amorphous In-Zn-O with In:Zn = 1:5, O atom (bonded to 1 In and 2 Zn; 3.75 Å from the defect) at an O vacancy (charge +2; the missing O was bonded to 4 Zn; nearest metals Zn at 2.0 Å, Zn at 2.1 Å, Zn at 2.3 Å, Zn at 2.5 Å and Zn at 3.3 Å) | LAK on r²SCAN geometries (remark: such values missed their lab check; a learned potential made the glass; includes a lasting rearrangement of the glass) | oxygen-17 quadrupolar coupling C_Q: 3.94 MHz
ferroelectric Pca2_1 Hf0.5Zr0.5O2(001) film sandwiched between W(110) electrodes under short-circuit conditions, 8 cation planes thick, ordered alloy, bcc W strained to fit the film, abrupt single-domain model, polarization counted from cubic fluorite, with 1/2 H added for each outermost cation at its top interface, at the bottom electrode | TASK on r²SCAN+rVV10 geometries (remark: the same calculation in r2SCAN+rVV10 missed its lab check; includes any change in the interface's bonding) | change in the interfacial barrier EC − EF on ferroelectric switching (P away from minus toward the electrode): -0.53 eV
HCOOH* → COOH* + H* on Mo(321) already carrying 10.8 × 10¹⁴ F adatoms/cm², 1.11 nm² cell | harmonic transition-state theory on RPBE//rev-vdW-DF2 (remark: the layer rearranges into a higher form than its reference, and a lower one may exist) | 300 °C reverse rate constant per site at unit coverages, log10(k/s⁻¹): 7.2
α-quartz SiO2(10-10) carrying 7.6 nm⁻² of vicinal silanols, W atom (in F5W; bonded to 5 F, and to O of the surface) of the adsorbed product of the step O-H* + WF6 → O-WF5* + HF, coverage 0.76 per nm² | r²SCAN on r²SCAN+rVV10 geometries (remark: the product may have lower forms) | W Bader charge (ground state): 3.38 e